Within HSE06 hybrid DFT, interstitial Ta in B-Nb2O5 (C2/c) (remark: a lower state may be missing; spin-orbit coupling matters here, and is left out; less sure for a partly filled d or f shell; an unsure finite-size correction; the host's gap is unsure; the guest may have taken a host atom's site; this method missed its lab check) is found to have a transition level (+5/+3) above E_v of 3.51 eV and a transition level (+5/+3) below E_c of 0.66 eV.
Within transition-state theory on HSE06-D3(BJ)//r²SCAN+rVV10, the reaction O-H* + Ru(EtCp)2 → O-Ru(EtCp)* + EtCpH (Ru(EtCp)2 = bis(ethylcyclopentadienyl)ruthenium) at a full inhibitor layer of pivalic acid (bound by tBuCOOH + OH* → C5H9O2* + H2O; 2.8 per nm²), less one molecule per cell, on amorphous SiO2 surface with an OH density of 4.1 nm⁻² (in-plane cell area 1.45 nm², pressure of the gas 10 Pa) (remark: not checked against measurements; one patch of a glass that a learned potential made; the separated products may be too high; the slab has a lower form; with estimated vibrations) is found to have an Arrhenius activation energy for desorption of the gaseous product at 250 °C of 1.12 eV and a log10 k_des (k_des in s⁻¹) for the gaseous product at 250 °C of 7.0.